DFT results

Compound & Space group & System & Method & Remark & Result \\
\hline
O$_{12}$SnSr$_{4}$W$_{2}$ & R$\bar{3}$ & - & r2SCAN meta-GGA & - & net magnetization 0.00 μB per atom \\
AgBi$_{2}$La & P4/nmm & - & r2SCAN+rVV10 & - & density 9.83 g/cm³; ΔE vs. competing phases -41 meV atom⁻¹; E$_{coh}$ 3.82 eV atom⁻¹; DOS at E$_{F}$ 0.32 per eV per atom \\
LiN$_{4}$ReSr$_{2}$ & I$\bar{4}$ & - & DFT (PBE) & - & mean atomic volume 15.5 A^3/atom \\
Br$_{6}$Li$_{2}$Ti & P$\bar{3}$1m & - & r2SCAN+rVV10 & - & mean atomic volume 25.2 A^3/atom \\
SnTh$_{2}$ & I4/mcm & - & r2SCAN meta-GGA & - & density 10.29 g/cm³; E$_{coh}$ 5.56 eV atom⁻¹; DOS at E$_{F}$ 0.658 per eV per atom \\
PbFCl-type ClFSr & - & - & r2SCAN meta-GGA & without LO-TO splitting & highest Γ-point phonon frequency 314 1/cm \\
GeSY$_{2}$ & I4$_{1}$/amd & temperature: 300 & PET-OMAD, anharmonic (SCPH), static frequency at 300 K, on a structure that the potential relaxed and DFT didn't & - & static SCPH frequency of the lowest zone-center optical mode at room temperature using an MLIP 91 1/cm \\
PdPtSi & I$\bar{4}$m2 & - & anisotropic Eliashberg theory in PBEsol & - & superconducting critical temperature T$_{c}$ (anisotropic Migdal–Eliashberg) 0.0 K \\
Cl$_{4}$Cu$_{2}$Zn & I$\bar{4}$2m & - & r2SCAN+rVV10 & - & max. k_t² 4.5 %; piezoelectric charge coefficient d$_{33}$ along the direction of its maximum 12.4 pC/N; highest longitudinal piezoelectric stress constant 0.35 C/m²; maximum effective transverse piezoelectric coefficient e$_{31}$,f 0.35 C/m²; highest longitudinal piezoelectric g constant 211.4 mV m/N; maximum energy harvesting figure of merit e$_{31}$,f²/ε 2.2 GPa \\
BaPtRa & R3m & - & r2SCAN meta-GGA & - & logarithmic average phonon frequency ω$_{log}$ in r2SCAN 5.6 meV; electron–phonon coupling constant times mean square phonon energy in r2SCAN 7 meV² \\
Au$_{4}$BaSn$_{12}$ & Im$\bar{3}$ & - & r2SCAN meta-GGA & - & formation energy per atom -0.23 eV atom⁻¹ \\
Ba$_{2}$Br$_{6}$Ca & Immm & - & r2SCAN, of the electrons alone, at long wavelengths & - & refr. index 1.779; optical birefringence 0.005 \\
BaHg$_{2}$Tl$_{6}$ & P4/mmm & - & r2SCAN+rVV10 & - & formation energy per atom -0.17 eV atom⁻¹ \\
NiAs-type TiSe & P63/mmc & - & r2SCAN meta-GGA & - & largest local moment 1.02 μ_B; volume magnetization μ$_{0M}$ 0.00 T; abs(P(E$_{F}$)) 0.0 %; E(lowest non-FM order) − E(FM) -72 meV per magnetic atom \\
HfSe$_{2}$ & P$\bar{3}$m1 & - & a calculation of effective masses (r2SCAN on HSE06+D3's structure, without spin-orbit coupling) & - & minimum eigenvalue of the hole effective-mass tensor 0.17 m_0; largest principal effective mass of holes 1.56 m_0; VB1–VB2 splitting at the VBM 0.16 eV; closest approach in energy of the next band to the lowest conduction band in the vicinity of the CBM 2.77 eV; minimum splitting between the top two valence bands near the VBM 0.08 eV \\
CuIn3Ir2S8 & Imm2 & - & r2SCAN meta-GGA & without LO-TO splitting & highest Γ-point phonon frequency 392 1/cm \\